Calculated properties

[r2SCAN] La2Ni3Zn2 (space group C2/m): elastic constant (C44) = 19.5 GPa, elastic constant (C55) = 36.7 GPa, elastic constant (C66) = 6.5 GPa, elastic constant (C15) = 10.7 GPa, elastic constant (C25) = -6.0 GPa, elastic constant (C35) = -17.8 GPa
[r2SCAN] ScCoIr2Ga4 (space group R-3m): resistivity times mean free path along worst axis = 57.1 ×10⁻¹⁶ Ω m²
[r²SCAN+U] Y4MgV3O12 (space group P-1): energy above hull = 1 meV/atom, density = 5.38 g/cm³
[r2SCAN] Hf5Fe4Co (space group P4/mmm): states at the Fermi level = 0.37 per eV per atom
[r2SCAN] BiGaO3 (space group R3c): bulk over shear modulus = 2.98, longitudinal sound speed = 4.35 km/s, transverse sound speed = 2.09 km/s, mean sound speed = 2.35 km/s, Debye temperature = 305 K, minimum lattice thermal conductivity = 0.90 W/(m K)
[r2SCAN] V7Fe6B8 (space group P6/m): net moment = 0.00 μB per atom
[r²SCAN+U] U2I6Br (space group P1): energy of formation = -1.20 eV per atom
[r²SCAN+rVV10] Ba2MnInTe5 (space group Cmc2_1): electrons per atom (filled shells, In 5p) = 1.8, electrons per atom (filled shells, Te 5s) = 1.8, band centre from the Fermi level (filled shells, Te 5s) = -10.38 eV, electrons per atom (filled shells, Te 5p) = 4.9, band centre from the Fermi level (filled shells, Te 5p) = -1.86 eV
[r2SCAN] HfPTe (space group Immm): mean Bader charge (Hf) = 1.77 e, mean Bader charge (P) = -0.97 e, mean Bader charge (Te) = -0.80 e
[r²SCAN+rVV10 shifted to the HSE06 gap] Li2NpBr6 (space group P-31m): refractive index at 589 nm (across c) = 1.95, refractive index at 589 nm (along c) = 1.91
[r²SCAN+rVV10 shifted to the HSE06 gap] Mo3Te2Se7Br10 (space group P-1): refractive index at long wavelengths = 2.52, electronic permittivity = 6.33, refractive index at 589 nm = 2.77, birefringence at long wavelengths = 0.088, birefringence at 589 nm = 0.141, onset of direct absorption at 1 per μm = 2.48 eV
[r2SCAN] Sr2LaRh9 (space group R-3m): reflectance (450 nm) = 61 %, reflectance (550 nm) = 67 %, reflectance (633 nm) = 67 %, reflectance (650 nm) = 66 %